Simulation summary

Q: What does r²SCAN give for a complex of a zirconium-for-silicon substitution and a sulfur-for-oxygen substitution in α-quartz SiO₂ (charge state +3, C1 symmetry)?
A: The d(S–O) at the defect is 1.600 Å and the total spin magnetic moment is 1 μ_B.